DFT results

Au4PdSc in C2/m by PET-OMAD-S (machine-learned potential) -> lowest zone-centre optic mode frequency (negative when imaginary) 66.55 cm^-1
Cd5HgSe2Te4 in C2 by optB88-vdW (remark: doubtful: it includes the strain energy of another functional's geometry) -> energy relative to the composition-weighted average of Hg3SeTe2 and Cd3SeTe2 in their I-4m2 forms 5.011 meV/atom
TaScP2 in I41/amd by DFT (r2SCAN) -> ΔE_f -1.1 eV per atom
Co4MoTi5 in P4/mmm, +0.75% biaxial strain parallel to (110) by DFT-PBEsol (remark: without LO-TO splitting) -> highest-frequency Γ mode without LO–TO splitting 333 cm^-1
NiTiGe in Pnma, +1% uniaxial deformation along [010] by MACE-MPA-0 (machine-learned potential) -> lowest zone-centre optic mode frequency (negative when imaginary) 84.05 cm^-1
Heusler Rh2CuSn in Fm-3m by r2SCAN+rVV10 -> DOS within ~0.2 eV of E_F 0.379 states/eV per atom, average band velocity magnitude at E_F 5.435 10⁵ m/s, unscreened plasma energy averaged over polarisation directions 5.133 eV, direction-averaged ρλ 13.32 10⁻¹⁶ Ω m²
RhRb3H6 in Fm-3m by DFT-PBEsol -> bulk modulus B_0 25 GPa
Cr3N2 in R-3m, -2.4% uniaxial deformation along [1-100] by hybrid DFT (HSE06) (remark: without LO-TO splitting) -> highest-frequency Γ mode without LO–TO splitting 678 cm^-1
ZrAsSe in Immm by DFT-PBEsol -> cell volume per atom 20 Å3/atom
Al6As5Sb in P-4m2 by GFN1-xTB (tight binding) -> lowest zone-centre optic mode frequency (negative when imaginary) -36.62 cm^-1
ordered Mg0.25Cd0.75S0.75Se0.25 in Cm by DFT (r2SCAN) -> ΔE_f -1.0 eV per atom
KSi in P3m1 by HSE06+D3(BJ) -> computed energy gap 0.0 eV
TaCr5 in P6/mmm by RPA@r2SCAN (remark: doubtful: it includes the strain energy of another functional's geometry) -> ΔE_f 0.3 eV per atom
AlRu2B2 in P4/mbm by r2SCAN+SOC -> cell volume per atom 10 Å3/atom
AgCu3Cl4 in I-42m, -0.8% biaxial strain parallel to (001) by GW (G0W0 from HSE06) -> computed energy gap 2.4 eV
Ba2P in I4/mmm by PET-MAD-S 1.6 (machine-learned potential) -> bulk modulus B_0 33 GPa